{"formula": "K2TaNbO6", "sg": "Cm", "case": "+2% uniaxial strain along [001]", "xc": "G0W0+BSE", "lowest direct exciton binding energy [eV]": 0.509, "refractive index at 589 nm including excitonic effects": 2.321, "expt.": "KTa0.5Nb0.5O3 (alloy): refractive index 2.275 (film, at 488 nm)"}